Simulation summary

Calculations on N(CH3)3 adsorbed on Mo(110) with optB88-vdW//rev-vdW-DF2 (remark: the same calculation in rev-vdW-DF2 missed its lab check on binding energies) yield a harmonic Gibbs free energy of adsorption at 10 Pa and 200 °C of 0.02 eV, a harmonic Gibbs free energy of adsorption at 10 Pa and 300 °C of 0.27 eV and a harmonic Gibbs free energy of adsorption at 10 Pa and 400 °C of 0.51 eV.

With optB88-vdW//rev-vdW-DF2, we obtain for O2 on the Si-terminated IrSi(011) surface (axes b < a < c) (remark: the same calculation in rev-vdW-DF2 missed its lab check on binding energies; some starts fell apart, so it may be short-lived) a harmonic Gibbs free energy of adsorption at 10 Pa and 200 °C of -1.15 eV, a harmonic Gibbs free energy of adsorption at 10 Pa and 300 °C of -0.91 eV and a harmonic Gibbs free energy of adsorption at 10 Pa and 400 °C of -0.66 eV.

Calculations on atomic F adsorbed on Ir(111) with rev-vdW-DF2 (remark: this method missed its lab check on binding energies) yield a harmonic Gibbs free energy of adsorption at 10 Pa and 200 °C of -2.65 eV, a harmonic Gibbs free energy of adsorption at 10 Pa and 300 °C of -2.44 eV and a harmonic Gibbs free energy of adsorption at 10 Pa and 400 °C of -2.24 eV.

Calculations on MoH2Cp2 adsorbed on Si-terminated tetragonal MoSi2(112) with rev-vdW-DF2 (remark: this method missed its lab check on binding energies; some starts fell apart, so it may be short-lived) yield a harmonic Gibbs free energy of adsorption at 10 Pa and 200 °C of 0.01 eV, a harmonic Gibbs free energy of adsorption at 10 Pa and 300 °C of 0.28 eV and a harmonic Gibbs free energy of adsorption at 10 Pa and 400 °C of 0.55 eV.

Calculations on CH2CHCCH adsorbed on Co/Si-terminated CoSi2(110) with r2SCAN+rVV10//rev-vdW-DF2 (remark: the same calculation in rev-vdW-DF2 missed its lab check on binding energies) yield a harmonic Gibbs free energy of adsorption at 10 Pa and 200 °C of -1.61 eV, a harmonic Gibbs free energy of adsorption at 10 Pa and 300 °C of -1.30 eV and a harmonic Gibbs free energy of adsorption at 10 Pa and 400 °C of -1.00 eV.

Calculations on NHNH(ads) on Rh(111) with RPBE//rev-vdW-DF2 (remark: the same calculation in rev-vdW-DF2 missed its lab check on binding energies) yield a harmonic Gibbs free energy of adsorption at 10 Pa and 200 °C of 0.19 eV, a harmonic Gibbs free energy of adsorption at 10 Pa and 300 °C of 0.45 eV and a harmonic Gibbs free energy of adsorption at 10 Pa and 400 °C of 0.70 eV.

Calculations on CO2 adsorbed on the Al/Ni-terminated NiAl(110) surface with rev-vdW-DF2 (remark: this method missed its lab check on binding energies) yield a harmonic Gibbs free energy of adsorption at 10 Pa and 200 °C of 0.47 eV, a harmonic Gibbs free energy of adsorption at 10 Pa and 300 °C of 0.72 eV and a harmonic Gibbs free energy of adsorption at 10 Pa and 400 °C of 0.96 eV.

With r2SCAN+rVV10//rev-vdW-DF2, we obtain for CH3CH(CH3)CH3 surface species on an Al3Ta(110) slab with aluminum termination (remark: the same calculation in rev-vdW-DF2 missed its lab check on binding energies) a harmonic Gibbs free energy of adsorption at 10 Pa and 200 °C of 0.75 eV, a harmonic Gibbs free energy of adsorption at 10 Pa and 300 °C of 0.96 eV and a harmonic Gibbs free energy of adsorption at 10 Pa and 400 °C of 1.17 eV.

Calculations on SiH4 adsorbed on Si-terminated NbSi2(10-12) with optB88-vdW//rev-vdW-DF2 (remark: the same calculation in rev-vdW-DF2 missed its lab check on binding energies; some starts fell apart, so it may be short-lived) yield a harmonic Gibbs free energy of adsorption at 10 Pa and 200 °C of 0.46 eV, a harmonic Gibbs free energy of adsorption at 10 Pa and 300 °C of 0.70 eV and a harmonic Gibbs free energy of adsorption at 10 Pa and 400 °C of 0.94 eV.

With optB88-vdW//rev-vdW-DF2, we obtain for the Mo2N(001) slab (β phase, Mo/N termination) with HN(CH3)2 adsorbed (remark: the same calculation in rev-vdW-DF2 missed its lab check on binding energies) a harmonic Gibbs free energy of adsorption at 10 Pa and 200 °C of -0.25 eV, a harmonic Gibbs free energy of adsorption at 10 Pa and 300 °C of 0.01 eV and a harmonic Gibbs free energy of adsorption at 10 Pa and 400 °C of 0.27 eV.

Calculations on SiCl3N(CH3)2 adsorbed on Ru/Si-terminated CsCl-type RuSi(110) with optB88-vdW//rev-vdW-DF2 (remark: the same calculation in rev-vdW-DF2 missed its lab check on binding energies) yield a harmonic Gibbs free energy of adsorption at 10 Pa and 200 °C of 0.52 eV, a harmonic Gibbs free energy of adsorption at 10 Pa and 300 °C of 0.78 eV and a harmonic Gibbs free energy of adsorption at 10 Pa and 400 °C of 1.05 eV.

With rev-vdW-DF2, we obtain for RuOF3(ads) on Ru(0001) (remark: this method missed its lab check on binding energies) a harmonic Gibbs free energy of adsorption at 10 Pa and 200 °C of -3.05 eV, a harmonic Gibbs free energy of adsorption at 10 Pa and 300 °C of -2.75 eV and a harmonic Gibbs free energy of adsorption at 10 Pa and 400 °C of -2.46 eV.

With optB88-vdW//rev-vdW-DF2, we obtain for SiHBr3* on Si-terminated TiSi2(021) (C49 phase, cell with a < c < b) (remark: the same calculation in rev-vdW-DF2 missed its lab check on binding energies) a harmonic Gibbs free energy of adsorption at 10 Pa and 200 °C of 0.75 eV, a harmonic Gibbs free energy of adsorption at 10 Pa and 300 °C of 1.00 eV and a harmonic Gibbs free energy of adsorption at 10 Pa and 400 °C of 1.25 eV.

With r2SCAN+rVV10//rev-vdW-DF2, we obtain for I* on Si-terminated NiSi2(111) (* = surface-bound atom) (remark: the same calculation in rev-vdW-DF2 missed its lab check on binding energies) a harmonic Gibbs free energy of adsorption at 10 Pa and 200 °C of -1.60 eV, a harmonic Gibbs free energy of adsorption at 10 Pa and 300 °C of -1.40 eV and a harmonic Gibbs free energy of adsorption at 10 Pa and 400 °C of -1.19 eV.

Calculations on CH3CHO adsorbed on the Al/Co-terminated CoAl(110) surface with r2SCAN+rVV10//rev-vdW-DF2 (remark: the same calculation in rev-vdW-DF2 missed its lab check on binding energies; the slab's lower magnetic state isn't used) yield a harmonic Gibbs free energy of adsorption at 10 Pa and 200 °C of -0.53 eV, a harmonic Gibbs free energy of adsorption at 10 Pa and 300 °C of -0.25 eV and a harmonic Gibbs free energy of adsorption at 10 Pa and 400 °C of 0.03 eV.

With r2SCAN+rVV10//rev-vdW-DF2, we obtain for AlCpCl2 adsorbed on Al/Ir-terminated IrAl(110) (remark: the same calculation in rev-vdW-DF2 missed its lab check on binding energies) a harmonic Gibbs free energy of adsorption at 10 Pa and 200 °C of -2.06 eV, a harmonic Gibbs free energy of adsorption at 10 Pa and 300 °C of -1.75 eV and a harmonic Gibbs free energy of adsorption at 10 Pa and 400 °C of -1.44 eV.